Sr4N2BrI in R-3m
functional: DFT (PBEsol)
lowest optical phonon at the zone centre (negative if imaginary): 42.88 cm⁻¹
mean electronic relative permittivity: 5.423
long-wavelength refractive index (mean over directions): 2.329
birefringence (extraordinary less ordinary index): -0.033

CdGaAlSe3Te in P1
functional: DFT (PBEsol)
lowest optical phonon at the zone centre (negative if imaginary): 56.74 cm⁻¹
mean electronic relative permittivity: 7.651
long-wavelength refractive index (mean over directions): 2.766

Al4SiGe3O14 in R-3m
functional: r2SCAN meta-GGA
lowest optical phonon at the zone centre (negative if imaginary): -249.8 cm⁻¹
mean electronic relative permittivity: 3.627
long-wavelength refractive index (mean over directions): 1.905
birefringence (extraordinary less ordinary index): 0.022

In4N2PAs in I-42m
functional: optB88-vdW
lowest optical phonon at the zone centre (negative if imaginary): 72.45 cm⁻¹

Ta2Se3 in P21/m
functional: r2SCAN meta-GGA
lowest optical phonon at the zone centre (negative if imaginary): 70.01 cm⁻¹

Ba2OsH6 in Fm-3m
functional: DFT (PBEsol)
lowest optical phonon at the zone centre (negative if imaginary): 99.13 cm⁻¹

CsCl-type KH in Pm-3m, +2.4% biaxial strain in the (001) plane, other dimensions held
functional: optPBE-vdW
lowest optical phonon at the zone centre (negative if imaginary): 355.9 cm⁻¹

ZnSn2 in C2/m
functional: DFT (PBEsol)
lowest optical phonon at the zone centre (negative if imaginary): 25.28 cm⁻¹